Simulation summary

Q: What does r2SCAN give for TaAl₂C₃ [P3̄m1]?
A: The elastic tensor component C33 is 412.0 GPa, the elastic tensor component C44 is 86.43 GPa, the Poisson's ratio (Hill) is 0.282, the longitudinal sound velocity vl (polycrystalline) is 7.306 km/s, the transverse acoustic velocity vT in polycrystalline form is 4.025 km/s and the Debye temperature from elastic constants is 614.5 K.

Q: What does HSE06 give for Rh₃Ca₂Sb [R3̄m]?
A: The elastic tensor component C33 is 220.6 GPa, the elastic tensor component C44 is 40.97 GPa, the Poisson's ratio (Hill) is 0.313, the longitudinal sound velocity vl (polycrystalline) is 4.960 km/s, the transverse acoustic velocity vT in polycrystalline form is 2.586 km/s and the Debye temperature from elastic constants is 323.0 K.

Task: estimate the PBEsol result for Ga₂Ni₂MgLa [P3̄m1].
Answer: elastic tensor component C33 137.8 GPa, elastic tensor component C44 36.08 GPa, Poisson's ratio (Hill) 0.310, longitudinal sound velocity vl (polycrystalline) 4.678 km/s, transverse acoustic velocity vT in polycrystalline form 2.456 km/s and Debye temperature from elastic constants 314.6 K

Task: estimate the PBEsol result for GeSnO₃ [R3̄].
Answer: elastic tensor component C33 15.25 GPa, elastic tensor component C44 1.92 GPa and Poisson's ratio (Hill) 0.293

Task: estimate the PBEsol result for Lu3As2S [P-3m1].
Answer: elastic tensor component C33 150.5 GPa, elastic tensor component C44 84.05 GPa, directionally averaged bare plasma frequency 4.477 eV, bare in-plane plasma frequency ωp,ab 4.662 eV, Drude plasma frequency for light polarized along c 4.081 eV and ρ0λ averaged over transport directions 20.57 10⁻¹⁶ Ω m²

Task: estimate the HSE06 result for YLa₂O₃ [P3̄m1].
Answer: elastic tensor component C33 177.2 GPa, elastic tensor component C44 90.93 GPa, Poisson's ratio (Hill) 0.271, longitudinal sound velocity vl (polycrystalline) 5.638 km/s, transverse acoustic velocity vT in polycrystalline form 3.159 km/s and Debye temperature from elastic constants 417.2 K

Task: estimate the PBEsol result for Bi₂CdSrCs₂ [P4̄m2].
Answer: elastic tensor component C33 24.32 GPa, elastic tensor component C44 5.44 GPa, Poisson's ratio (Hill) 0.285, longitudinal sound velocity vl (polycrystalline) 2.197 km/s, transverse acoustic velocity vT in polycrystalline form 1.204 km/s and Debye temperature from elastic constants 115.2 K

Q: What does PBEsol give for InCuNi₂ [P4/mmm]?
A: The elastic tensor component C33 is 216.4 GPa, the elastic tensor component C44 is 106.4 GPa, the Poisson's ratio (Hill) is 0.311, the longitudinal sound velocity vl (polycrystalline) is 5.211 km/s, the transverse acoustic velocity vT in polycrystalline form is 2.727 km/s and the Debye temperature from elastic constants is 388.7 K.

Q: What does PBEsol give for NiHf₆Ge₂ [P6̄2m]?
A: The elastic tensor component C33 is 172.1 GPa, the elastic tensor component C44 is 93.18 GPa, the Poisson's ratio (Hill) is 0.291, the longitudinal sound velocity vl (polycrystalline) is 4.258 km/s, the transverse acoustic velocity vT in polycrystalline form is 2.312 km/s and the Debye temperature from elastic constants is 290.4 K.

Task: estimate the r2SCAN result for AgCu [P4/nmm].
Answer: elastic tensor component C33 136.6 GPa, elastic tensor component C44 58.03 GPa, Poisson's ratio (Hill) 0.361, longitudinal sound velocity vl (polycrystalline) 4.201 km/s, transverse acoustic velocity vT in polycrystalline form 1.960 km/s and Debye temperature from elastic constants 269.9 K

Task: estimate the HSE06 result for Zn₂Ni₂MoTi [P3̄m1].
Answer: elastic tensor component C33 395.2 GPa, elastic tensor component C44 56.86 GPa, Poisson's ratio (Hill) 0.292, longitudinal sound velocity vl (polycrystalline) 5.881 km/s, transverse acoustic velocity vT in polycrystalline form 3.185 km/s and Debye temperature from elastic constants 450.1 K

Q: What does HSE06 give for ordered Mg₀.₅Zn₀.₅RhN [P4/mmm]?
A: The elastic tensor component C33 is 616.1 GPa, the elastic tensor component C44 is 54.02 GPa, the Poisson's ratio (Hill) is 0.326, the longitudinal sound velocity vl (polycrystalline) is 5.779 km/s, the transverse acoustic velocity vT in polycrystalline form is 2.937 km/s and the Debye temperature from elastic constants is 428.9 K.

Task: estimate the PBEsol result for SrMgCu2Si2 [P-3m1].
Answer: elastic tensor component C33 109.9 GPa, elastic tensor component C44 42.79 GPa, Poisson's ratio (Hill) 0.225, longitudinal sound velocity vl (polycrystalline) 5.654 km/s, transverse acoustic velocity vT in polycrystalline form 3.370 km/s and Debye temperature from elastic constants 425.1 K

Q: What does PBEsol give for V2Cu3Zn [P4/mmm]?
A: The elastic tensor component C33 is 228.7 GPa, the elastic tensor component C44 is 114.1 GPa, the directionally averaged bare plasma frequency is 5.772 eV, the bare in-plane plasma frequency ωp,ab is 6.511 eV, the Drude plasma frequency for light polarized along c is 3.897 eV and the ρ0λ averaged over transport directions is 6.861 10⁻¹⁶ Ω m².

Q: What does PBEsol give for ordered Mg₀.₅Cd₀.₅O [R3̄m]?
A: The elastic tensor component C33 is 272.4 GPa, the elastic tensor component C44 is 59.97 GPa, the Poisson's ratio (Hill) is 0.297, the longitudinal sound velocity vl (polycrystalline) is 6.218 km/s, the transverse acoustic velocity vT in polycrystalline form is 3.342 km/s and the Debye temperature from elastic constants is 496.6 K.

Task: estimate the PBEsol result for V₂WC₂ [R3̄m].
Answer: elastic tensor component C33 440.3 GPa, elastic tensor component C44 114.2 GPa, Poisson's ratio (Hill) 0.274, longitudinal sound velocity vl (polycrystalline) 6.850 km/s, transverse acoustic velocity vT in polycrystalline form 3.821 km/s and Debye temperature from elastic constants 577.5 K

Task: estimate the PBEsol result for ordered Sr₀.₈Ca₀.₂O [I4/m].
Answer: elastic tensor component C33 188.5 GPa, elastic tensor component C44 57.45 GPa, Poisson's ratio (Hill) 0.236, longitudinal sound velocity vl (polycrystalline) 6.096 km/s, transverse acoustic velocity vT in polycrystalline form 3.585 km/s and Debye temperature from elastic constants 467.9 K

Q: What does PBEsol give for ordered InP₀.₇₅As₀.₂₅ [R3̄m]?
A: The elastic tensor component C33 is 114.1 GPa, the elastic tensor component C44 is 48.81 GPa, the Poisson's ratio (Hill) is 0.306, the longitudinal sound velocity vl (polycrystalline) is 4.549 km/s, the transverse acoustic velocity vT in polycrystalline form is 2.405 km/s and the Debye temperature from elastic constants is 290.7 K.

Q: What does PBEsol give for Ag₄NiCa [P6̄m2]?
A: The elastic tensor component C33 is 172.5 GPa, the elastic tensor component C44 is 33.65 GPa, the directionally averaged bare plasma frequency is 5.020 eV, the bare in-plane plasma frequency ωp,ab is 4.901 eV, the Drude plasma frequency for light polarized along c is 5.248 eV and the ρ0λ averaged over transport directions is 14.14 10⁻¹⁶ Ω m².

Task: estimate the r2SCAN result for Cu2HgSiS4 [I-42m].
Answer: elastic tensor component C33 101.7 GPa, elastic tensor component C44 39.67 GPa, Poisson's ratio (Hill) 0.332, longitudinal sound velocity vl (polycrystalline) 4.830 km/s, transverse acoustic velocity vT in polycrystalline form 2.425 km/s and Debye temperature from elastic constants 302.3 K

Q: What does PBEsol give for AlInBa [I4/mmm]?
A: The elastic tensor component C33 is 52.15 GPa, the elastic tensor component C44 is 16.53 GPa, the Poisson's ratio (Hill) is 0.218, the longitudinal sound velocity vl (polycrystalline) is 3.287 km/s, the transverse acoustic velocity vT in polycrystalline form is 1.973 km/s and the Debye temperature from elastic constants is 208.4 K.

Task: estimate the PBEsol result for Al2Ni3In [R-3m].
Answer: elastic tensor component C33 190.5 GPa, elastic tensor component C44 50.34 GPa, directionally averaged bare plasma frequency 4.260 eV, bare in-plane plasma frequency ωp,ab 3.062 eV, Drude plasma frequency for light polarized along c 5.975 eV and ρ0λ averaged over transport directions 14.86 10⁻¹⁶ Ω m²

Q: What does PBEsol give for RhLaSi [P4/nmm]?
A: The elastic tensor component C33 is 54.18 GPa, the elastic tensor component C44 is 26.97 GPa, the Poisson's ratio (Hill) is 0.251, the longitudinal sound velocity vl (polycrystalline) is 3.976 km/s, the transverse acoustic velocity vT in polycrystalline form is 2.293 km/s and the Debye temperature from elastic constants is 277.2 K.

Q: What does PBEsol give for K₂Cs₂OCl₂ [I4/mmm]?
A: The elastic tensor component C33 is 27.42 GPa, the elastic tensor component C44 is 2.66 GPa, the Poisson's ratio (Hill) is 0.313, the longitudinal sound velocity vl (polycrystalline) is 2.805 km/s, the transverse acoustic velocity vT in polycrystalline form is 1.464 km/s and the Debye temperature from elastic constants is 153.5 K.

Task: estimate the PBEsol result for ScHfSnN [P-3m1].
Answer: elastic tensor component C33 255.7 GPa, elastic tensor component C44 88.39 GPa, Poisson's ratio (Hill) 0.241, longitudinal sound velocity vl (polycrystalline) 5.322 km/s, transverse acoustic velocity vT in polycrystalline form 3.110 km/s and Debye temperature from elastic constants 404.4 K

Task: estimate the PBEsol result for Ta2WB2 [P4/mbm].
Answer: elastic tensor component C33 542.4 GPa, elastic tensor component C44 242.0 GPa, Poisson's ratio (Hill) 0.209, longitudinal sound velocity vl (polycrystalline) 6.208 km/s, transverse acoustic velocity vT in polycrystalline form 3.767 km/s and Debye temperature from elastic constants 541.2 K

Q: What does PBEsol give for In₂Pt₄YCa [P6̄m2]?
A: The elastic tensor component C33 is 164.6 GPa, the elastic tensor component C44 is 42.62 GPa, the Poisson's ratio (Hill) is 0.350, the longitudinal sound velocity vl (polycrystalline) is 3.834 km/s, the transverse acoustic velocity vT in polycrystalline form is 1.842 km/s and the Debye temperature from elastic constants is 227.9 K.

Q: What does PBEsol give for BiBa₂Na₂Sb [P4̄m2]?
A: The elastic tensor component C33 is 39.44 GPa, the elastic tensor component C44 is 7.68 GPa, the Poisson's ratio (Hill) is 0.318, the longitudinal sound velocity vl (polycrystalline) is 2.820 km/s, the transverse acoustic velocity vT in polycrystalline form is 1.457 km/s and the Debye temperature from elastic constants is 141.1 K.

Q: What does PBEsol give for ordered W₀.₅Mo₀.₅Ru₃ [P6̄m2]?
A: The elastic tensor component C33 is 640.4 GPa, the elastic tensor component C44 is 187.4 GPa, the Poisson's ratio (Hill) is 0.266, the longitudinal sound velocity vl (polycrystalline) is 6.611 km/s, the transverse acoustic velocity vT in polycrystalline form is 3.730 km/s and the Debye temperature from elastic constants is 514.7 K.

Task: estimate the PBEsol result for SrAu2ZnGa [I-4m2].
Answer: elastic tensor component C33 98.55 GPa, elastic tensor component C44 25.20 GPa, directionally averaged bare plasma frequency 5.660 eV, bare in-plane plasma frequency ωp,ab 6.305 eV, Drude plasma frequency for light polarized along c 4.073 eV and ρ0λ averaged over transport directions 11.91 10⁻¹⁶ Ω m²

Q: What does PBEsol give for BaAu3Ga [I4mm]?
A: The elastic tensor component C33 is 100.3 GPa, the elastic tensor component C44 is 7.00 GPa, the directionally averaged bare plasma frequency is 4.402 eV, the bare in-plane plasma frequency ωp,ab is 4.730 eV, the Drude plasma frequency for light polarized along c is 3.659 eV and the ρ0λ averaged over transport directions is 16.59 10⁻¹⁶ Ω m².

Q: What does PBEsol give for PdMo₂Hf₃ [P4/mmm]?
A: The elastic tensor component C33 is 264.8 GPa, the elastic tensor component C44 is 56.32 GPa, the directionally averaged bare plasma frequency is 5.061 eV, the bare in-plane plasma frequency ωp,ab is 5.421 eV, the Drude plasma frequency for light polarized along c is 4.251 eV and the ρ0λ averaged over transport directions is 9.048 10⁻¹⁶ Ω m².